First-principles data

We ran r²SCAN on r²SCAN+rVV10 geometries on one Xe atom in hydrogenated amorphous silicon nitride (SiN:H) with 20% H (modelled as Si44N62H26) (at one cell's bottleneck, in a ring of 6 Si, 5 N and 1 H atoms, centred 0.79 Å from the nearest atom of the undisturbed glass, closest contact Xe to H 2.36 Å) (remark: not checked against measurements; the glass is a bond-switching model; bonds of the glass change) and found that its gas permeation barrier, taken as the maximum insertion energy along the easiest path through the glass with respect to the free gas is 7.26 eV and its bottleneck energy of the easiest diffusion path through the glass, relative to the most stable site is 7.36 eV. When Mo on Hf's site in monoclinic HfO2 [P21/c] (net spin 1 μB at charge -3 and 0 μB at charge -4, in a metastable form at charge -3) is calculated with HISS + one-dimensional multiphonon theory with HSE06 coupling (remark: one charge is never the lowest (negative U); the repulsion is overstated; such values missed their lab check badly, and real capture can be far faster), the direct multiphonon electron capture cross-section at room temperature, charge state -3 is 1.1e-23 cm². When single W atom on freestanding 1H-WS2 monolayer with an S divacancy formed by removing the top and bottom S atoms of one column is calculated with HSE06+rVV10 on r²SCAN+rVV10 geometries (remark: not checked against measurements), the out-of-plane migration barrier through the layer from the landing site is 3.19 eV. When the gas-phase reaction InEt → InH + C2H4 is calculated with ωB97M-V//PBE0-D3(BJ) (remark: not checked against measurements), the reaction enthalpy at 298 K is 99.1 kJ mol⁻¹, the ΔG_rxn at 298 K and 1 bar is 63 kJ mol⁻¹, the ΔG_rxn at 500 K and 1 bar is 38 kJ mol⁻¹ and the ΔG_rxn at 700 K and 1 bar is 14 kJ mol⁻¹. We ran r2SCAN on the Σ3 (55-1)/(117)[1-10] asymmetric tilt grain boundary in rock-salt TaC (remark: not checked against measurements; a lower structure may exist) and found that its separation work with plain, relaxed crystal surfaces as the final state is 4.06 J/m^2. When H2O adsorbed on β-Si3N4(0001) with 6.0 F and 6.0 NH per nm² (coverage 0.67 per nm², intact) is calculated with ωB97M-V//r²SCAN+rVV10 (remark: not checked against measurements), the Ead (negative values indicate attraction to the surface) is -0.42 eV. When the gas-phase dissociative electron attachment e⁻ + InEt2Cl → InEt2 + Cl⁻ is calculated with PBE0-D3(BJ)//ωB97X-D3(BJ) (remark: not checked against measurements), the thermochemical onset at 0 K is 0.78 eV. We ran HSE06 on Heusler CuAuZn2 (at the r2SCAN equilibrium geometry) (remark: the lattice has imaginary phonons at 295 K in one or more functionals) and found that its specific Sharvin conductance, (001) plane is 0.932 ×10¹⁵ S/m², its specific Sharvin conductance, (110) plane is 0.913 ×10¹⁵ S/m² and its specific Sharvin conductance, (111) plane is 0.952 ×10¹⁵ S/m². We ran HSE06 ΔSCF on r²SCAN+rVV10 geometries on a Si atom (in a molecule with no bond to the surface; bonded to 3 H and N) of intact adsorbed SiH3(NiPr2) on α-cristobalite SiO2 (101) with silanol number αOH = 4.9 nm⁻² (single silanols) (coverage 0.61 × 10¹⁴ cm⁻²) (remark: its lab check passed, but had no case like this) and found that its Si 2p3/2 binding energy (referenced to the vacuum level of the adsorbate-free surface, calibrated to one measured line) is 106.77 eV and its ΔBE(Si 2p3/2) vs. the substrate peak is -1.92 eV. When the tetragonal polymorph of HfO2 (P42/nmc) with 6.25% of its cation sites taken by Al and 6.25% by Ta (Hf28Al2Ta2O64 SQS supercell, one configuration, matched to the polar phase's (001) plane at +2% biaxial strain, own lowest-energy orientation) is calculated with r²SCAN+rVV10 (remark: the tetragonal cell is distorted, and is tetragonal only on average), the ρ is 9.833 g/cm^3 and the effective polar optical phonon frequency is 237 cm⁻¹. We ran PBEsol on r²SCAN+rVV10 geometries on anatase TiO2 with 1 B for Ti and 1 F for O in 8 formula units (lowest arrangement found, stress-free, space group P1, the ideal anatase cell's axes a ≤ b) (remark: not checked against measurements) and found that its average boron Born charge along a is 2.88 e, its ⟨Z*bb⟩ of B is 2.26 e, its mean cc component of the Born effective charge tensor of B is 2.97 e, its average titanium Born charge along a is 6.01 e, its ⟨Z*bb⟩ of Ti is 5.75 e and its mean cc component of the Born effective charge tensor of Ti is 5.58 e. When the jump of one matrix gold atom into an adjacent vacant gold site in monoclinic AuAl [P21/m] (atom moves 3.43 Å from the 2e gold site lying 2.61 Å from its nearest neighbor, aluminum, to a symmetry-related site, a shift of (0, -1, 0) in direct coordinates, unit cell with β = 92°) is calculated with LAK + a wind-force scattering model (remark: the same calculation in r2SCAN missed its lab check; may depend on the cell's size), the wind effective charge–resistivity product K for current along the hop direction (negative if the atom is pushed with the electrons) is -138 μΩ cm. When the Fe_{i} defect in diamond cubic Si (spin-3/2 defect with charge +1 in a roughly C_3v configuration) is calculated with HSE06, the spin population summed over all Fe atoms is 2.77 electrons and the spin population summed over all Si atoms is 0.23 electrons. When gaseous YI (name: yttrium monoiodide) is calculated with B2GP-PLYP-D3(BJ)//ωB97X-D3(BJ) (remark: not checked against measurements; spin-contaminated), the adiabatic electron affinity EA_ad is 0.71 eV. When the gas-phase dissociation InMe(NMe3)⁺ → InMe + NMe3⁺ is calculated with ωB97M-V//ωB97X-D3(BJ) (remark: not checked against measurements), the dissociation energy at 0 K is 1.78 eV. We ran B2GP-PLYP-D3(BJ)//ωB97X-D3(BJ) on gaseous MoBr(CO) (name: bromo(carbonyl)molybdenum) (remark: not checked against measurements) and found that its VIE is 8.32 eV, its AIE is 7.90 eV, its adiabatic electron affinity EA_ad is 1.40 eV and its negative-ion vertical detachment energy is 1.70 eV. We ran rev-vdW-DF2 on the band of the bend of H bonded to two Si (the lower in wavenumber of 2 such; one mode per cell) at the reacting site after the step H* + H* → H2(g) (with both atoms from the first of two neighbouring top atoms that aren't dimerised (SiH-H and SiH-H); each site atom also has an outer H) on H-covered Ge(001)-2×1, with its top layer of Si (2.6 nm² cell) (remark: the product may have lower forms) and found that its harmonic wavenumber is 535 cm⁻¹. When a Ru atom (in C14H17Ru; bonded to 8 C, and to 2 Al and Ru of the surface) of reacted Ru(EtCp)2 (split into C14H17Ru (on Al and Ru) and H (on Ru)) on bare RuAl(110) (coverage 1.00 per nm²) is calculated with r²SCAN ΔSCF on r²SCAN+rVV10 geometries (remark: not checked against measurements; other products may be lower; less sure for a transition metal in a compound), the core-level Ru 3d5/2 binding-energy shift (relative to Ru bonded to 10 C in gaseous Ru(EtCp)2, after adding the adsorbate-free surface's work function) is -0.72 eV, the initial-state part of the Ru 3d5/2 shift (relative to Ru bonded to 10 C in gaseous Ru(EtCp)2, after adding the adsorbate-free surface's work function) is 1.96 eV and the final-state (screening) part of the Ru 3d5/2 shift (relative to Ru bonded to 10 C in gaseous Ru(EtCp)2, after adding the adsorbate-free surface's work function) is -2.68 eV. When dissociation of adsorbed cyclo[C(CH2CH3)CH2CH2CH2CHCH] into cyclo[C(CH2CH3)CH2CH2CHCHCH]* and H* on Ru(0001) is calculated with RPBE//rev-vdW-DF2 (remark: not checked against measurements), the reaction energy with each species adsorbed separately is -0.22 eV. We ran ωB97M-V//ωB97X-D3(BJ) on gaseous YCl2(NCO) (name: dichloro(isocyanato)yttrium) and found that its energy change of the cation on relaxation from the neutral geometry is -0.57 eV and its ΔE_relax (anion, neutral geometry → anion geometry) is -0.14 eV. We ran r²SCAN+rVV10 on Al-doped polar orthorhombic Hf0.5Zr0.5O2 (Pca2₁) with Al on 6.25% of cation sites and charge-compensating vacancies on 1.56% of O sites ((001) thin film, in-plane biaxial strain 0%, one Hf15Zr15Al2O63 quasirandom supercell, homogeneous ferroelectric switching with the path passing through the tetragonal polymorph) (remark: this method missed its lab check; the tetragonal structure is distorted; real films switch at far lower fields) and found that its intrinsic Ec from the steepest slope of the path (forward) is 8.3 MV/cm and its intrinsic coercive field for backward switching, from the steepest slope of the energy path is 5.4 MV/cm. When Cu(100) under 1.5% of biaxial tension is calculated with RPBE, the E_vac − EF is 4.3 eV. We ran r²SCAN+rVV10 on the Co_n cluster (n = 6) adsorbed on a 1T-phase HfS2 monolayer (minimum-energy configuration found, non-reacted with the surface) (remark: this method missed its lab check; a larger cell may hold a lower, longer shape; rests on an intact structure that is metastable against reacting with the surface) and found that its binding energy per atom relative to isolated adatoms (positive = bound) is -0.19 eV, its energy required to detach a single atom from the cluster onto the bare surface as an isolated adatom is -0.25 eV, its Eb/n relative to isolated gas-phase atoms (positive = bound) is 3.36 eV, its energy required to break up into separate 4- and 2-atom clusters on the surface is -0.39 eV and its energy required to break up into separate 3- and 3-atom clusters on the surface is -0.21 eV. When a Si dangling bond (backed by three Si, a centre of the Pb family) with added H near the interface of Si(001)/Si4O5N2 interface (distance from interface 1 into the Si: 0.9 Å) is calculated with r2SCAN (remark: one site in one model; a lower structure may be missing; the same calculation in HSE06 missed its lab check), the energy gained on binding H from an interstitial site 5.5 Å deep in the Si (positive if bound), with EF at the Si valence-band maximum is 1.78 eV, the Eb (relative to H_i at 5.5 Å depth in Si, EF = EV + Eg/2 of Si, positive if bound) is 2.16 eV and the binding energy EB in the n-type limit (EF at the Si CBM, reference: H interstitial 5.5 Å into the Si, positive means bound) is 2.23 eV.